First-principles data

With r2SCAN-D4//ωB97X-D3(BJ), we obtain for the gas-phase dissociative ionization e⁻ + TaCl3(NEtMe) → TaCl3⁺ + NEtMe + 2 e⁻ (remark: not checked against measurements) a reaction threshold energy from thermochemistry at 0 K of 11.19 eV.
With r2SCAN-D4//ωB97X-D3(BJ), we obtain for the gas-phase dissociative ionization e⁻ + V(NEtMe)2 → V(NEtMe)⁺ (rearranged) + NEtMe + 2 e⁻ (remark: not checked against measurements) a reaction threshold energy from thermochemistry at 0 K of 8.90 eV.
Calculations on the gas-phase electron-impact dissociative ionization e + BCl2(PH3) → BCl2⁺ + PH3 + 2e with PBE0-D3(BJ)//ωB97X-D3(BJ) (remark: not checked against measurements) yield a reaction threshold energy from thermochemistry at 0 K of 8.47 eV.
Calculations on the gas-phase dissociative electron attachment e⁻ + C3F8 → n-C3F7 + F⁻ (parent molecule: octafluoropropane) with r2SCAN-D4//ωB97X-D3(BJ) (remark: not checked against measurements) yield a reaction threshold energy from thermochemistry at 0 K of 1.86 eV.
With ωB97M-V//ωB97X-D3(BJ), we obtain for the MoSCl2 + Cl⁻ channel of DEA to gaseous MoSCl3 (remark: not checked against measurements) a reaction threshold energy from thermochemistry at 0 K of -0.31 eV.
Calculations on the gas-phase dissociative electron attachment e⁻ + AlMe2(CH2tBu) → AlMe2⁻ + CH2tBu with PBE0-D3(BJ)//ωB97X-D3(BJ) (remark: not checked against measurements) yield a reaction threshold energy from thermochemistry at 0 K of 2.44 eV.
Calculations on the gas-phase dissociative electron attachment e⁻ + Mo(C2H4)(CO)3 → Mo(CO)3⁻ + C2H4 with r2SCAN-D4//ωB97X-D3(BJ) (remark: not checked against measurements) yield a reaction threshold energy from thermochemistry at 0 K of -0.01 eV.
Calculations on the gas-phase dissociative ionization e⁻ + ZnF2 → ZnF + F⁺ + 2 e⁻ with B2GP-PLYP-D3(BJ)//ωB97X-D3(BJ) (remark: not checked against measurements) yield a reaction threshold energy from thermochemistry at 0 K of 22.45 eV.
With CCSD(T)//ωB97X-D3(BJ), we obtain for the gas-phase dissociative ionization e⁻ + MoCl(NMe2) → Mo(NMe2) + Cl⁺ + 2 e⁻ (remark: not checked against measurements) a reaction threshold energy from thermochemistry at 0 K of 17.54 eV.
Calculations on dissociative electron capture by Sn(OAc) to form Sn + OAc⁻ in the gas phase with ωB97M-V//ωB97X-D3(BJ) (remark: not checked against measurements; an atom's spin-orbit lowering may be too small) yield a reaction threshold energy from thermochemistry at 0 K of 0.87 eV.
Calculations on the gas-phase dissociative ionization e⁻ + PbH4 → PbH3⁺ + H + 2 e⁻ with r2SCAN-D4//ωB97X-D3(BJ) (remark: not checked against measurements) yield a reaction threshold energy from thermochemistry at 0 K of 10.30 eV.
Calculations on the gas-phase EI fragmentation pathway InBrI + e⁻ → InI + Br⁺ + 2e⁻ with ωB97M-V//ωB97X-D3(BJ) (remark: not checked against measurements) yield a reaction threshold energy from thermochemistry at 0 K of 13.20 eV.
Calculations on the gas-phase dissociative ionization e⁻ + MgHEt → MgH + C2H5⁺ + 2 e⁻ with PBE0-D3(BJ)//ωB97X-D3(BJ) (remark: not checked against measurements) yield a reaction threshold energy from thermochemistry at 0 K of 10.39 eV.
With r2SCAN-D4//ωB97X-D3(BJ), we obtain for the gas-phase dissociative ionization e⁻ + HfCl2(NMe2)2 → HfCl2(NMe2)⁺ + NMe2 + 2 e⁻ (remark: not checked against measurements) a reaction threshold energy from thermochemistry at 0 K of 10.76 eV.
Calculations on the gas-phase dissociative ionization e⁻ + Hf(MeCp)(NMe2)2 → Hf(NMe2)2⁺ + MeCp + 2 e⁻ with B2GP-PLYP-D3(BJ)//ωB97X-D3(BJ) (remark: not checked against measurements) yield a reaction threshold energy from thermochemistry at 0 K of 9.99 eV.
With r2SCAN-D4//ωB97X-D3(BJ), we obtain for the gas-phase dissociative ionization e⁻ + Ru(C6H6)(C4H6) → Ru(C6H6) + 1,3-C4H6⁺ + 2 e⁻ (ligand: butadiene) (remark: not checked against measurements) a reaction threshold energy from thermochemistry at 0 K of 12.26 eV.
Calculations on the gas-phase ion-pair dissociation e⁻ + TaCl3Br → TaCl3⁺ + Br⁻ + e⁻ with PBE0-D3(BJ)//ωB97X-D3(BJ) (remark: not checked against measurements) yield a reaction threshold energy from thermochemistry at 0 K of 8.02 eV.
Calculations on the gas-phase ion-pair formation e⁻ + NiCl2(thf) → NiCl2⁻ + THF⁺ + e⁻ (thf: tetrahydrofuran) with r2SCAN-D4//ωB97X-D3(BJ) (remark: not checked against measurements) yield a reaction threshold energy from thermochemistry at 0 K of 7.26 eV.
Calculations on the gas-phase dissociative ionization e⁻ + WOS2 → WOS + S⁺ + 2 e⁻ with PBE0-D3(BJ)//ωB97X-D3(BJ) (remark: not checked against measurements; a ground state's spin is unsure) yield a reaction threshold energy from thermochemistry at 0 K of 15.10 eV.
Calculations on the gas-phase dissociative electron attachment e⁻ + NMe2 → MeN=CH2 + H⁻ (parent molecule: dimethylaminyl radical) with r2SCAN-D4//ωB97X-D3(BJ) (remark: not checked against measurements) yield a reaction threshold energy from thermochemistry at 0 K of 0.97 eV.
Calculations on the gas-phase dissociative ionization e⁻ + RuCl(OH) → Ru(OH)⁺ + Cl + 2 e⁻ with r2SCAN-D4//ωB97X-D3(BJ) (remark: not checked against measurements) yield a reaction threshold energy from thermochemistry at 0 K of 12.00 eV.
Calculations on the gas-phase ion-pair formation e⁻ + Zn(tBu)2 → Zn(tBu)⁻ + tBu⁺ + e⁻ with ωB97M-V//ωB97X-D3(BJ) (remark: not checked against measurements) yield a reaction threshold energy from thermochemistry at 0 K of 8.11 eV.
With B2GP-PLYP-D3(BJ)//ωB97X-D3(BJ), we obtain for the gas-phase ion-pair formation e⁻ + MoCl2(NCMe) → MoCl(NCMe)⁺ + Cl⁻ + e⁻ (NCMe: acetonitrile) (remark: not checked against measurements) a reaction threshold energy from thermochemistry at 0 K of 7.59 eV.
With ωB97M-V//ωB97X-D3(BJ), we obtain for the gas-phase EI fragmentation pathway RuH(PF3)2 + e⁻ → Ru(PF3)2 + H⁺ + 2e⁻ (remark: not checked against measurements; a ground state's spin is unsure) a reaction threshold energy from thermochemistry at 0 K of 16.24 eV.